{"compound": "Sn2OF2", "space_group": "#12", "method": "the Bethe-Salpeter equation (on r²SCAN's bands)", "Eb^BSE (lowest singlet exciton) [eV]": 0.351, "energy offset ΔE of the lowest optically bright exciton from the lowest singlet state [meV]": 0.000, "total oscillator strength per unit volume of the lowest-energy bright exciton [per nm³]": 2.24, "lowest bright exciton oscillator strength for optimally polarised light [per nm³]": 6.7, "singlet–triplet energy gap ΔEST [meV]": 425.7}
{"compound": "TiP2S6", "space_group": "R3", "method": "the Bethe-Salpeter equation (on r²SCAN's bands)", "Eb^BSE (lowest singlet exciton) [eV]": 0.357, "energy offset ΔE of the lowest optically bright exciton from the lowest singlet state [meV]": 40, "total oscillator strength per unit volume of the lowest-energy bright exciton [per nm³]": 1.61, "lowest bright exciton oscillator strength for optimally polarised light [per nm³]": 2.4, "singlet–triplet energy gap ΔEST [meV]": 98.2}
{"compound": "thallium fluoride", "space_group": "#198", "method": "the Bethe-Salpeter equation (on r²SCAN's bands)", "Eb^BSE (lowest singlet exciton) [eV]": 0.359, "energy offset ΔE of the lowest optically bright exciton from the lowest singlet state [meV]": 36, "total oscillator strength per unit volume of the lowest-energy bright exciton [per nm³]": 6.49}
{"compound": "cubic barium zirconate", "space_group": "#221", "system": "gap: G0W0", "method": "the Bethe-Salpeter equation (on r²SCAN's bands)", "Eb^BSE (lowest singlet exciton) [eV]": 0.346, "energy offset ΔE of the lowest optically bright exciton from the lowest singlet state [meV]": 19, "energy of the first non-dark singlet exciton relative to the lowest singlet [meV]": 19, "total oscillator strength per unit volume of the lowest-energy bright exciton [per nm³]": 2.22, "lowest bright exciton oscillator strength for optimally polarised light [per nm³]": 2.2, "singlet–triplet energy gap ΔEST [meV]": 23.9}
{"compound": "K2In2Al3F13", "space_group": "P2/m", "method": "the Bethe-Salpeter equation (on r²SCAN's bands)", "Eb^BSE (lowest singlet exciton) [eV]": 1.661, "energy offset ΔE of the lowest optically bright exciton from the lowest singlet state [meV]": 3, "energy of the first non-dark singlet exciton relative to the lowest singlet [meV]": 3, "total oscillator strength per unit volume of the lowest-energy bright exciton [per nm³]": 3.66, "lowest bright exciton oscillator strength for optimally polarised light [per nm³]": 11.0, "singlet–triplet energy gap ΔEST [meV]": 857.9}
{"compound": "sodium aluminum oxide Na2Al4O7", "space_group": "#162", "system": "gap: G0W0", "method": "the Bethe-Salpeter equation (on r²SCAN's bands)", "Eb^BSE (lowest singlet exciton) [eV]": 0.664, "energy offset ΔE of the lowest optically bright exciton from the lowest singlet state [meV]": 0.000, "energy of the first non-dark singlet exciton relative to the lowest singlet [meV]": 0.000, "total oscillator strength per unit volume of the lowest-energy bright exciton [per nm³]": 0.44, "lowest bright exciton oscillator strength for optimally polarised light [per nm³]": 0.7}
{"compound": "sodium beryllium nitride NaBeN", "space_group": "#187", "system": "gap: HSE06", "method": "the Bethe-Salpeter equation (on r²SCAN's bands)", "Eb^BSE (lowest singlet exciton) [eV]": 0.206, "energy offset ΔE of the lowest optically bright exciton from the lowest singlet state [meV]": 0.000, "total oscillator strength per unit volume of the lowest-energy bright exciton [per nm³]": 0.30, "lowest bright exciton oscillator strength for optimally polarised light [per nm³]": 0.5, "singlet–triplet energy gap ΔEST [meV]": 8.7}
{"compound": "germanium disulfide-II", "method": "the Bethe-Salpeter equation (on r²SCAN's bands)", "Eb^BSE (lowest singlet exciton) [eV]": 0.506, "energy offset ΔE of the lowest optically bright exciton from the lowest singlet state [meV]": 0.000, "energy of the first non-dark singlet exciton relative to the lowest singlet [meV]": 0.000, "total oscillator strength per unit volume of the lowest-energy bright exciton [per nm³]": 0.31, "lowest bright exciton oscillator strength for optimally polarised light [per nm³]": 0.5, "singlet–triplet energy gap ΔEST [meV]": 238.2}
{"compound": "PaON", "space_group": "#216", "method": "the Bethe-Salpeter equation (on r²SCAN's bands)", "Eb^BSE (lowest singlet exciton) [eV]": 0.267, "energy offset ΔE of the lowest optically bright exciton from the lowest singlet state [meV]": 54, "total oscillator strength per unit volume of the lowest-energy bright exciton [per nm³]": 2.11, "lowest bright exciton oscillator strength for optimally polarised light [per nm³]": 2.1, "singlet–triplet energy gap ΔEST [meV]": 95.7}
{"compound": "calcite-type scandium borate", "method": "the Bethe-Salpeter equation (on r²SCAN's bands)", "Eb^BSE (lowest singlet exciton) [eV]": 1.040, "energy offset ΔE of the lowest optically bright exciton from the lowest singlet state [meV]": 0.000, "energy of the first non-dark singlet exciton relative to the lowest singlet [meV]": 0.000, "total oscillator strength per unit volume of the lowest-energy bright exciton [per nm³]": 0.63, "lowest bright exciton oscillator strength for optimally polarised light [per nm³]": 1.9, "singlet–triplet energy gap ΔEST [meV]": 55.9}
{"compound": "Mg5Zn3Ta4O18", "space_group": "P3", "system": "gap: G0W0", "method": "the Bethe-Salpeter equation (on r²SCAN's bands)", "Eb^BSE (lowest singlet exciton) [eV]": 0.779, "singlet–triplet energy gap ΔEST [meV]": 278.6}
{"compound": "lithium magnesium technetium nitride LiMg2TcN4", "space_group": "#31", "system": "gap: HSE06", "method": "the Bethe-Salpeter equation (on r²SCAN's bands)", "Eb^BSE (lowest singlet exciton) [eV]": 1.071, "energy offset ΔE of the lowest optically bright exciton from the lowest singlet state [meV]": 382, "energy of the first non-dark singlet exciton relative to the lowest singlet [meV]": 23, "total oscillator strength per unit volume of the lowest-energy bright exciton [per nm³]": 0.17, "lowest bright exciton oscillator strength for optimally polarised light [per nm³]": 0.5, "singlet–triplet energy gap ΔEST [meV]": 272.5}
{"compound": "NbOCl3", "space_group": "Imm2", "method": "the Bethe-Salpeter equation (on r²SCAN's bands)", "Eb^BSE (lowest singlet exciton) [eV]": 1.615, "energy offset ΔE of the lowest optically bright exciton from the lowest singlet state [meV]": 344, "total oscillator strength per unit volume of the lowest-energy bright exciton [per nm³]": 0.53, "lowest bright exciton oscillator strength for optimally polarised light [per nm³]": 1.6, "singlet–triplet energy gap ΔEST [meV]": 427.3}
{"compound": "potassium dithionate", "space_group": "#150", "system": "gap: G0W0", "method": "the Bethe-Salpeter equation (on r²SCAN's bands)", "Eb^BSE (lowest singlet exciton) [eV]": 2.800, "energy offset ΔE of the lowest optically bright exciton from the lowest singlet state [meV]": 1084, "energy of the first non-dark singlet exciton relative to the lowest singlet [meV]": 1082, "total oscillator strength per unit volume of the lowest-energy bright exciton [per nm³]": 2.52, "lowest bright exciton oscillator strength for optimally polarised light [per nm³]": 7.6, "singlet–triplet energy gap ΔEST [meV]": 861.9}
{"compound": "C4H8O2N4", "space_group": "#2", "method": "the Bethe-Salpeter equation (on r²SCAN's bands)", "Eb^BSE (lowest singlet exciton) [eV]": 1.119, "energy offset ΔE of the lowest optically bright exciton from the lowest singlet state [meV]": 0.000, "total oscillator strength per unit volume of the lowest-energy bright exciton [per nm³]": 2.63, "lowest bright exciton oscillator strength for optimally polarised light [per nm³]": 7.9, "singlet-triplet splitting of the lowest excitons [meV]": 1285.4}
{"compound": "Zn2LiBO4", "space_group": "#26", "method": "the Bethe-Salpeter equation (on r²SCAN's bands)", "Eb^BSE (lowest singlet exciton) [eV]": 0.446, "energy offset ΔE of the lowest optically bright exciton from the lowest singlet state [meV]": 0.000, "energy of the first non-dark singlet exciton relative to the lowest singlet [meV]": 0.000, "total oscillator strength per unit volume of the lowest-energy bright exciton [per nm³]": 0.56, "lowest bright exciton oscillator strength for optimally polarised light [per nm³]": 1.7}
{"compound": "potassium magnesium chloride K2MgCl4", "space_group": "#139", "system": "gap: G0W0", "method": "the Bethe-Salpeter equation (on r²SCAN's bands)", "Eb^BSE (lowest singlet exciton) [eV]": 1.118, "energy offset ΔE of the lowest optically bright exciton from the lowest singlet state [meV]": 0.000, "total oscillator strength per unit volume of the lowest-energy bright exciton [per nm³]": 5.82, "singlet–triplet energy gap ΔEST [meV]": 181.9}
{"compound": "WKO2N", "space_group": "#57", "method": "the Bethe-Salpeter equation (on r²SCAN's bands)", "Eb^BSE (lowest singlet exciton) [eV]": 1.118, "energy offset ΔE of the lowest optically bright exciton from the lowest singlet state [meV]": 20, "energy of the first non-dark singlet exciton relative to the lowest singlet [meV]": 20, "total oscillator strength per unit volume of the lowest-energy bright exciton [per nm³]": 4.56, "lowest bright exciton oscillator strength for optimally polarised light [per nm³]": 13.7, "singlet–triplet energy gap ΔEST [meV]": 229.0}
{"compound": "AgScCl4", "space_group": "P2/c", "method": "the Bethe-Salpeter equation (on r²SCAN's bands)", "Eb^BSE (lowest singlet exciton) [eV]": 0.777, "energy offset ΔE of the lowest optically bright exciton from the lowest singlet state [meV]": 126, "total oscillator strength per unit volume of the lowest-energy bright exciton [per nm³]": 0.78, "lowest bright exciton oscillator strength for optimally polarised light [per nm³]": 2.3, "singlet–triplet energy gap ΔEST [meV]": 146.0}
{"compound": "Ca3Ti2O7", "space_group": "Cmc21", "system": "gap: G0W0", "method": "the Bethe-Salpeter equation (on r²SCAN's bands)", "Eb^BSE (lowest singlet exciton) [eV]": 0.519, "energy offset ΔE of the lowest optically bright exciton from the lowest singlet state [meV]": 102, "energy of the first non-dark singlet exciton relative to the lowest singlet [meV]": 34, "total oscillator strength per unit volume of the lowest-energy bright exciton [per nm³]": 0.20, "lowest bright exciton oscillator strength for optimally polarised light [per nm³]": 0.6, "singlet–triplet energy gap ΔEST [meV]": 16.3}
{"compound": "SbOF", "space_group": "P21/m", "method": "the Bethe-Salpeter equation (on r²SCAN's bands)", "Eb^BSE (lowest singlet exciton) [eV]": 0.605, "singlet–triplet energy gap ΔEST [meV]": 586.2}
{"compound": "ZnCu2Br2Cl2", "space_group": "#42", "method": "the Bethe-Salpeter equation (on r²SCAN's bands)", "Eb^BSE (lowest singlet exciton) [eV]": 0.301, "energy offset ΔE of the lowest optically bright exciton from the lowest singlet state [meV]": 0.000, "total oscillator strength per unit volume of the lowest-energy bright exciton [per nm³]": 0.14, "lowest bright exciton oscillator strength for optimally polarised light [per nm³]": 0.4}
{"compound": "lithium telluride", "space_group": "#215", "method": "the Bethe-Salpeter equation (on r²SCAN's bands)", "Eb^BSE (lowest singlet exciton) [eV]": 0.194, "energy of the first non-dark singlet exciton relative to the lowest singlet [meV]": 1}
{"compound": "AlICl4", "space_group": "#15", "method": "the Bethe-Salpeter equation (on r²SCAN's bands)", "Eb^BSE (lowest singlet exciton) [eV]": 1.603, "energy offset ΔE of the lowest optically bright exciton from the lowest singlet state [meV]": 1388, "total oscillator strength per unit volume of the lowest-energy bright exciton [per nm³]": 0.16, "lowest bright exciton oscillator strength for optimally polarised light [per nm³]": 0.5, "singlet–triplet energy gap ΔEST [meV]": 717.1}